Ba2Zn2GeSn (P-6m2) was studied in PET-MAD-S 1.6 (machine-learned potential), where its atomic volume equals 29.5 A^3/atom.

Within r2SCAN+SOC, a neutral Cs interstitial in Cs3Ag3P2 (R-3m) (32-atom cell, from the pure elements) (remark: doubtful) is found to have a defect formation enthalpy ΔH_f of 2.47 eV.

A sheet of Hf3TiS2Se6 (C2/m) (2 layers) was studied in HSE06+D3, where its theoretical bandgap equals 0.95 eV.

A Te dopant on a Se site (site 1 of 2) in a sheet of ordered GeS₀.₂₅Se₀.₇₅ (8.33% Te doping) was studied in HSE06, where its conduction band minimum below the vacuum level equals 3.04 eV.

Within r²SCAN, the (010) surface plane of orthorhombic cobalt sulfarsenide (CoAsS) (Pmn2₁) (18.1 Å thick) is found to have a mean NN distance of 2.243 Å, a geometric slab thickness excluding atomic radii of 17.86 Å and a minimum interatomic distance of 2.111 Å.

Within SevenNet-l3i5+D3(BJ) (machine-learned potential), a neutral P vacancy (site 1 of 4) in Ga3Al5N4P4 (Pm) (32-atom cell, from the pure elements) (remark: doubtful: it relaxed to a cell whose proportions differ from the given one's by over 8%) is found to have a defect formation enthalpy ΔH_f of 2.32 eV.

Within BLYP+D3(BJ), an orthorhombic RbCa₂Cl₅(100) slab (Immm) (6.3 Å thick) is found to have a conduction band minimum below the vacuum level of 1.72 eV.

A Pb dopant on a Sn site in cubic AgCu₄Sn (F4̄3m) (on 1 of 4 sublattice sites) was studied in LDA (VWN), where its near-Fermi-level density of states (DOS, window half-width ≈ 0.4 eV) equals 0.370 states/eV per atom.